DFT results

Q: What does MS1 give for tetragonal Sc₂Pt₄Cu₂B in I4/mmm, no. 139?
A: The electronic DOS in a window of about ±0.2 eV centered on the Fermi energy is 0.487 states/eV per atom.

Q: What does LDA give for orthorhombic WMoIrCo in Pmmm, no. 47 (+1.2% biaxial strain parallel to (001))?
A: The electronic DOS in a window of about ±0.2 eV centered on the Fermi energy is 0.563 states/eV per atom and the mean carrier speed at the Fermi energy is 5.727 10⁵ m/s.

Task: estimate the optB88-vdW result for tetragonal ScZrInGa in P4mm, no. 99.
Answer: electronic DOS in a window of about ±0.2 eV centered on the Fermi energy 0.984 states/eV per atom

Task: estimate the PBEsol result for orthorhombic Ti₂GaGe₃ in Amm2, no. 38 ((001) biaxial strain, ε∥ = +2.4%, ε⊥ = 0).
Answer: electronic DOS in a window of about ±0.2 eV centered on the Fermi energy 0.348 states/eV per atom, energy difference ΔE with respect to the unstrained lattice 17.65 meV atom⁻¹ and half-trace of the in-plane stress tensor (compression negative) 7.066 GPa

Task: estimate the PBEsol result for cubic NiCuTe in F-43m, no. 216.
Answer: electronic DOS in a window of about ±0.2 eV centered on the Fermi energy 0.501 states/eV per atom and mean carrier speed at the Fermi energy 6.149 10⁵ m/s

Q: What does r2SCAN give for LaCuC2 in Amm2?
A: The electronic DOS in a window of about ±0.2 eV centered on the Fermi energy is 0.254 states/eV per atom, the mean carrier speed at the Fermi energy is 4.524 10⁵ m/s, the direction-averaged Drude plasma frequency is 3.319 eV and the bulk resistivity × MFP, directional mean is 23.48 10⁻¹⁶ Ω m².

Q: What does LDA+SOC give for HfGeS in P4/nmm?
A: The electronic DOS in a window of about ±0.2 eV centered on the Fermi energy is 0.169 states/eV per atom.

Q: What does HSEsol give for rhombohedral SrC₆ in R-3m, no. 166?
A: The electronic DOS in a window of about ±0.2 eV centered on the Fermi energy is 0.194 states/eV per atom, the Hill shear modulus is 102.3 GPa, the VRH Young's modulus is 252.3 GPa, the C11 is 722.0 GPa, the C12 is 102.0 GPa and the C13 is 37.11 GPa.

Q: What does BEEF-vdW give for tetragonal Ru₃Al₂Si in P4/mmm, no. 123 (constrained to the Co₃Al₂Si lattice)?
A: The electronic DOS in a window of about ±0.2 eV centered on the Fermi energy is 0.493 states/eV per atom.

Q: What does rev-vdW-DF2 give for hexagonal IrRuGe in P-62m, no. 189?
A: The electronic DOS in a window of about ±0.2 eV centered on the Fermi energy is 1.158 states/eV per atom.

Q: What does HSE06 give for tetragonal Ga₄GeBi₂Se in I-42m, no. 121?
A: The electronic DOS in a window of about ±0.2 eV centered on the Fermi energy is 0.012 states/eV per atom.

Q: What does AM05 give for tetragonal strontium zinc oxide (SrZnO₂) in P4/mmm, no. 123?
A: The electronic DOS in a window of about ±0.2 eV centered on the Fermi energy is 0.081 states/eV per atom.

Q: What does SCAN give for InRuAs in P-62m?
A: The electronic DOS in a window of about ±0.2 eV centered on the Fermi energy is 0.611 states/eV per atom.

Q: What does HSE06 give for WPtCu in I4mm?
A: The electronic DOS in a window of about ±0.2 eV centered on the Fermi energy is 0.316 states/eV per atom and the mean carrier speed at the Fermi energy is 6.538 10⁵ m/s.

Q: What does r2SCAN+SOC give for tetragonal CaLu₂SbN in P4/mmm, no. 123?
A: The electronic DOS in a window of about ±0.2 eV centered on the Fermi energy is 0.719 states/eV per atom.

Q: What does rev-vdW-DF2 give for A15 Ta₃Au?
A: The electronic DOS in a window of about ±0.2 eV centered on the Fermi energy is 1.488 states/eV per atom.

Task: estimate the r2SCAN result for tetragonal Sc₂Au₄Cu₂B in I4/mmm, no. 139.
Answer: electronic DOS in a window of about ±0.2 eV centered on the Fermi energy 0.447 states/eV per atom

Q: What does HSE06 give for tetragonal Mo₂Co in I4/mcm, no. 140 (constrained to the Ta₂Co lattice)?
A: The electronic DOS in a window of about ±0.2 eV centered on the Fermi energy is 0.705 states/eV per atom.

Task: estimate the optB88-vdW result for MgScZr2N in P4/mmm.
Answer: electronic DOS in a window of about ±0.2 eV centered on the Fermi energy 0.482 states/eV per atom

Q: What does PBEsol give for orthorhombic Mn₂PtB₂ in Cmmm, no. 65 (remark: doubtful: it relaxed to a cell whose proportions differ from the given one's by over 8%)?
A: The electronic DOS in a window of about ±0.2 eV centered on the Fermi energy is 0.790 states/eV per atom, the spin polarization around the Fermi energy is 0.67 %, the Hill shear modulus is 99.46 GPa, the VRH Young's modulus is 264.1 GPa, the maximum local spin moment is 1.839 μB and the ν_VRH is 0.328.

Task: estimate the PBEsol result for TiNbVW in F-43m (-0.75% biaxial strain in the (001) plane).
Answer: electronic DOS in a window of about ±0.2 eV centered on the Fermi energy 1.613 states/eV per atom, mean carrier speed at the Fermi energy 3.939 10⁵ m/s, energy difference ΔE with respect to the unstrained lattice 1.355 meV atom⁻¹ and half-trace of the in-plane stress tensor (compression negative) -2.007 GPa

Task: estimate the r2SCAN+D3(BJ)-ATM result for tetragonal InZn in I4₁/amd, no. 141.
Answer: electronic DOS in a window of about ±0.2 eV centered on the Fermi energy 0.326 states/eV per atom and mean carrier speed at the Fermi energy 16.27 10⁵ m/s

Q: What does HSE06 give for monoclinic HgSn₂ZnTe₄ in C2/m, no. 12?
A: The electronic DOS in a window of about ±0.2 eV centered on the Fermi energy is 0.318 states/eV per atom.

Q: What does r2SCAN give for tetragonal barium pernitride (BaN₂) in I4/mmm, no. 139?
A: The electronic DOS in a window of about ±0.2 eV centered on the Fermi energy is 0.567 states/eV per atom, the mean carrier speed at the Fermi energy is 5.371 10⁵ m/s, the direction-averaged Drude plasma frequency is 5.077 eV, the ħω_p,ab is 4.279 eV, the c-axis Drude plasma frequency is 6.379 eV and the bulk resistivity × MFP, directional mean is 11.19 10⁻¹⁶ Ω m².

Task: estimate the rev-vdW-DF2 result for orthorhombic Zr₂HgN in Cmcm, no. 63.
Answer: electronic DOS in a window of about ±0.2 eV centered on the Fermi energy 0.536 states/eV per atom

Q: What does r2SCAN give for FeCo2Pb in Fm-3m (on the lattice of FeCo2Ge)?
A: The electronic DOS in a window of about ±0.2 eV centered on the Fermi energy is 0.625 states/eV per atom, the mean carrier speed at the Fermi energy is 3.240 10⁵ m/s, the spin polarization around the Fermi energy is -58.25 % and the maximum local spin moment is 3.090 μB.

Q: What does HSE06 give for orthorhombic Ti₃GaAl₂ in Cmmm, no. 65?
A: The electronic DOS in a window of about ±0.2 eV centered on the Fermi energy is 0.521 states/eV per atom, the Hill shear modulus is 84.96 GPa, the VRH Young's modulus is 207.6 GPa, the ν_VRH is 0.222, the polycrystalline P-wave velocity is 7.130 km s⁻¹ and the transverse elastic wave velocity in the polycrystal is 4.263 km s⁻¹.

Task: estimate the rVV10 result for trigonal MnSF in P3m1, no. 156 (remark: not the ground state).
Answer: electronic DOS in a window of about ±0.2 eV centered on the Fermi energy 0.466 states/eV per atom, mean carrier speed at the Fermi energy 2.113 10⁵ m/s, spin polarization around the Fermi energy 97.60 %, C11 77.87 GPa, C12 75.40 GPa and C13 19.37 GPa

Task: estimate the PBEsol+U result for ScCoZn in Imma.
Answer: electronic DOS in a window of about ±0.2 eV centered on the Fermi energy 0.697 states/eV per atom

Q: What does HSE06 give for orthorhombic NbV₃C₄ in Pmmm, no. 47?
A: The electronic DOS in a window of about ±0.2 eV centered on the Fermi energy is 0.380 states/eV per atom.

Q: What does LDA give for monoclinic Sr₆AsN in C2/m, no. 12?
A: The electronic DOS in a window of about ±0.2 eV centered on the Fermi energy is 0.718 states/eV per atom.

Q: What does MS2 give for tetragonal HfZnGa₂ in P4/mmm, no. 123?
A: The electronic DOS in a window of about ±0.2 eV centered on the Fermi energy is 0.272 states/eV per atom and the mean carrier speed at the Fermi energy is 8.346 10⁵ m/s.